Computed values

| formula | space group | case | method | remark | result |
|---|---|---|---|---|---|
| MoC | P-6m2 | vacancy-mediated W diffusion, Mo sublattice, paired with V_Mo, rich limits at the elemental references or the onset of spontaneous vacancy formation, other compounds not considered | RPBE on r²SCAN geometries | the same calculation in r2SCAN missed its lab check; diffusion in real samples may be far faster | activation energy of diffusion with equilibrium vacancies (Mo-rich) 8.88 eV; activation energy of diffusion with equilibrium vacancies (C-rich) 8.51 eV |
| CoSi2 | Fm-3m | vacancy-mediated Bi diffusion, Si sublattice, paired with V_Si, rich limits at the elemental references or the onset of spontaneous vacancy formation, other compounds not considered | r2SCAN meta-GGA | this method missed its lab check; diffusion in real samples may be far faster | activation energy of diffusion with equilibrium vacancies (Co-rich) 2.28 eV; activation energy of diffusion with equilibrium vacancies (Si-rich) 2.90 eV |
| RhSi | Pnma | vacancy-mediated Os diffusion, Rh sublattice, paired with V_Rh, lattice parameters b < a < c, rich limits at the elemental references or the onset of spontaneous vacancy formation, other compounds not considered | PBEsol on r²SCAN geometries | the same calculation in r2SCAN missed its lab check; diffusion in real samples may be far faster | activation energy of diffusion with equilibrium vacancies (Rh-rich) 5.97 eV; activation energy of diffusion with equilibrium vacancies (Si-rich) 4.20 eV |